First-principles data

| Crystal | Symmetry | Functional | Volume [Å³/atom] |
|---|---|---|---|
| Mn2FeCo | Cm | MEAM (force field) | 12 |